[DFT-r2SCAN] Ba3N2Sn2(101) surface (space group P21/m): specific surface energy = 0.6 J/m2
[Boltzmann equation in r²SCAN] Be2PbSiAs4 (space group I-4) (remark: without scattering by electrons): lattice thermal conductivity anisotropy ratio κ_max/κ_min at 300 K (BTE, r2SCAN) = 1.22, minimum principal component of κph(300 K) from the BTE at the r²SCAN level = 19.61 W/(m K), directionally averaged lattice contribution to the thermal conductivity at 300 K (DFT, r2SCAN) = 22.54 W/(m K)
[DFT-r2SCAN] S3Sc2Y(10-12) surface (space group P-3m1): specific surface energy = 0.6 J/m2
[r²SCAN+rVV10] NaSb3O4Br2 (space group Amm2): ΔHf = -1.4 eV per atom
[Meep, on r²SCAN] Ni2CuB (space group C2/m): WGP ER (λ = 365 nm) = 21.1 dB, TM transmittance of the wire-grid polarizer at 365 nm = 64 %
[DFT-r2SCAN] Pr2C2Te (space group C2/c) (remark: 4f moments left out): net spin moment = 0.0 μB/atom
[r²SCAN+rVV10] InPr4Te3 (space group Pm-3m): ΔHf = -1.5 eV per atom
[linear response in PBEsol] ScTi4N5 (space group C2/m): total EPC strength = 0.54